Simulation summary

Within r2SCAN, FeIr$_3$ in P2/m is found to have an energy of formation of -0.09 eV/atom. LuTaSe$_4$ in C2/c was studied in HSE06, where its volume equals 24.2 Å³/atom. BaF$_2$ in P$\bar{6}$2m was studied in HSE06+BSE, where its binding energy of the lowest direct exciton equals 1.151 eV, its energy of the lowest bright exciton equals 7.265 eV and its refractive index at 589 nm with excitons equals 1.663. As measured, BaF2 (cubic, Fm-3m) has a refractive index of 1.4744 (single crystal, at 589 nm, 298 K). Within MACE-MPA-0 (machine-learned potential), In2CuGa3O6 in C2/m (+1.5% biaxial strain in the (001) plane) is found to have a lowest optical phonon at the zone centre (negative if imaginary) of 47.71 cm⁻¹.